DFT results

According to DFT-r2SCAN, YbSi (space group Cmcm) (+1% biaxial strain in the (100) plane) (remark: 4f levels left out) has a calculated E_gap of 0.00 eV.
At the DFT-r2SCAN level, TiTaSi₂ (space group Pm) (at 5 GPa) shows a distance from Si to its farthest first-shell neighbor of 2.923 Å and a relative volume change of -3.060 %.
At the DFT-PBEsol level, LiCr2InF8 (space group I422) (+2.4% biaxial strain in the (001) plane) shows a maximum site-projected spin moment of 3.427 μB.
At the DFT-PBE level, Nb2CuCo (space group P4/mmm) (-3% uniaxial strain along [110]) shows a lattice constant a of 2.756 Å, a lattice parameter c of 7.713 Å, a calculated density of 8.752 g/cm^3, a ⟨d_NN⟩ of 2.659 Å, a shortest Co–X distance (X in the first shell) of 2.627 Å and a distance from Co to its farthest first-shell neighbor of 2.756 Å.
At the DFT-PBE level, TaNbS8 (space group P422) shows a volume of 19.1 Å³/atom.
At the DFT (LDA) level, TaSiC2 (space group P3m1) (-3% uniaxial strain along [11-20]) shows a N(E) within ~0.4 eV of E_F of 0.358 states/eV per atom, a strain-induced change in total energy of 11.91 meV atom⁻¹ and a uniaxial stress σ (positive in tension) of -10.70 GPa.
At the Tersoff (force field) level, GeSi₄ (space group R3m) (-2.25% uniaxial strain along [11-20], other dimensions held) shows a strain-induced change in total energy of 5.779 meV atom⁻¹ and a uniaxial stress σ (positive in tension) of -4.041 GPa.
According to MACE-MPA-0 (machine-learned potential), Ba₃ZrTi₂O₉ (space group Pmm2) has a volume of 14.2 Å³/atom.
At the PW91 level, CoCuTe4 (space group P21/c) (+1.5% biaxial strain in the (001) plane) shows a volume of 23.3 Å³/atom.
According to DFT-PBEsol, Hf₃TiO₈ (space group Amm2) has a volume of 10.5 Å³/atom.
At the LAK level, β-CsPbI₃ shows an electron effective mass of 0.21 mₑ.
At the DFT-PBE level, B2 FeAl (+2% biaxial strain in the (110) plane) shows a magnetization M of 0.36 Bohr magnetons per atom.